{"formula": "AgAl7", "sg": "R-3m", "case": "point defect Ga_Al (site 1 of 4), site fraction 1/28", "xc": "HSE", "density of states within about 0.4 eV of the Fermi level [states/eV per atom]": 0.318}
{"formula": "Ta3WS6Se2", "sg": "Imm2", "case": "neutral Se vacancy, 24-atom cell", "xc": "r2SCAN+rVV10+SOC", "density of states within about 0.4 eV of the Fermi level [states/eV per atom]": 0.337}
{"formula": "ZrMnRh2", "sg": "P4/mmm", "case": "neutral Rh vacancy, 32-atom cell", "xc": "r²SCAN", "remark": "not the ground state", "density of states within about 0.4 eV of the Fermi level [states/eV per atom]": 0.314, "spin polarisation near the Fermi level [%]": -31.49, "net spin moment of the cell [μB]": 36.48}
{"formula": "L12 Fe3Ga", "sg": "Pm-3m", "case": "Sc substituting for Ga, 1 in 8", "xc": "AM05", "density of states within about 0.4 eV of the Fermi level [states/eV per atom]": 0.754, "spin polarisation near the Fermi level [%]": -35.20, "net spin moment of the cell [μB]": 54.92, "largest spin moment on one atom [μB]": 2.306}
{"formula": "Cu5ZnO8", "sg": "F-43m", "case": "neutral point defect O_i, simulation box of 28 atoms", "xc": "GGA-PBEsol", "density of states within about 0.4 eV of the Fermi level [states/eV per atom]": 0.690, "spin polarisation near the Fermi level [%]": 13.21, "net spin moment of the cell [μB]": 7.757, "largest spin moment on one atom [μB]": 0.728}
{"formula": "Pd4CdGa", "sg": "P1", "xc": "r2SCAN+D3(BJ)", "density of states within about 0.4 eV of the Fermi level [states/eV per atom]": 0.316, "energy of mixing from Pd2Cd and Pd2Ga in the C2/m structure [meV/atom]": 8.241}
{"formula": "PtPd3P", "sg": "C2/m", "xc": "r²SCAN", "density of states within about 0.4 eV of the Fermi level [states/eV per atom]": 0.439}
{"formula": "MgGa2Al2", "sg": "I4/mmm", "xc": "r2SCAN+SOC", "remark": "doubtful", "density of states within about 0.4 eV of the Fermi level [states/eV per atom]": 0.252}
{"formula": "SnPtSe4", "sg": "P-3m1", "xc": "rVV10", "density of states within about 0.4 eV of the Fermi level [states/eV per atom]": 0.208}
{"formula": "La5Ni2Al", "sg": "Fmmm", "case": "Fe substituting for Ni, 1 in 8", "xc": "HSE", "remark": "doubtful: a missing or small moment may come from starting with too little spin, or none", "density of states within about 0.4 eV of the Fermi level [states/eV per atom]": 0.832}
{"formula": "NiPt", "sg": "P2/m", "case": "neutral point defect V_Pt (site 2 of 3), simulation box of 36 atoms", "xc": "GGA-PBEsol", "density of states within about 0.4 eV of the Fermi level [states/eV per atom]": 1.493, "spin polarisation near the Fermi level [%]": -40.51, "net spin moment of the cell [μB]": 17.72, "largest spin moment on one atom [μB]": 0.782}
{"formula": "Ca2ZnSn", "sg": "P4/mmm", "case": "neutral Ca-on-Sn antisite, 32-atom cell", "xc": "vdW-DF2", "density of states within about 0.4 eV of the Fermi level [states/eV per atom]": 0.477}
{"formula": "Zr8C5N3", "sg": "R-3m", "xc": "r2SCAN+SOC", "density of states within about 0.4 eV of the Fermi level [states/eV per atom]": 0.226}
{"formula": "Sc2Ti2BiSb", "sg": "I4mm", "case": "neutral Sb vacancy, 30-atom cell", "xc": "r²SCAN", "density of states within about 0.4 eV of the Fermi level [states/eV per atom]": 1.130}
{"formula": "Li5Tl2", "sg": "R-3m", "case": "point defect Ag_Tl, site fraction 1/8", "xc": "WC", "density of states within about 0.4 eV of the Fermi level [states/eV per atom]": 0.349}
{"formula": "Cu2PS4", "sg": "I-42m", "case": "point defect Se_P, site fraction 1/8", "xc": "GGA-PBEsol", "density of states within about 0.4 eV of the Fermi level [states/eV per atom]": 0.643}
{"formula": "Hf4Ti2Si3Ge", "sg": "Amm2", "xc": "HSE", "density of states within about 0.4 eV of the Fermi level [states/eV per atom]": 0.559, "energy of mixing from Hf2TiSi2 and Hf2TiGe2 in the P4/mbm structure [meV/atom]": 0.893}
{"formula": "Ta2WV3C6", "sg": "P-1", "xc": "LDA", "density of states within about 0.4 eV of the Fermi level [states/eV per atom]": 0.469}
{"formula": "NbMoSiGe3", "sg": "Amm2", "xc": "r2SCAN-L", "density of states within about 0.4 eV of the Fermi level [states/eV per atom]": 0.327}
{"formula": "Ti8Ir2Ga", "sg": "C2/m", "xc": "r2SCAN+D3(BJ)+SOC", "density of states within about 0.4 eV of the Fermi level [states/eV per atom]": 0.988}
{"formula": "Ca2FeN2", "sg": "C2/m", "case": "point defect C_N (next to 2 Fe), site fraction 1/12", "xc": "r²SCAN", "remark": "not the ground state", "density of states within about 0.4 eV of the Fermi level [states/eV per atom]": 0.207, "spin polarisation near the Fermi level [%]": -26.20, "net spin moment of the cell [μB]": 13.23, "largest spin moment on one atom [μB]": 2.066}
{"formula": "Sr3Mg2In9", "sg": "C2/m", "case": "point defect Ge_In (8-fold site), site fraction 1/18", "xc": "SG4", "density of states within about 0.4 eV of the Fermi level [states/eV per atom]": 0.391}
{"formula": "Y5RhAu4", "sg": "P4/mmm", "case": "neutral point defect V_Y (site 2 of 3), simulation box of 40 atoms", "xc": "GGA-PBEsol", "density of states within about 0.4 eV of the Fermi level [states/eV per atom]": 0.660}
{"formula": "MgPt9Al2", "sg": "P4/mmm", "case": "point defect Si_Al, site fraction 1/8", "xc": "HSE", "density of states within about 0.4 eV of the Fermi level [states/eV per atom]": 0.493}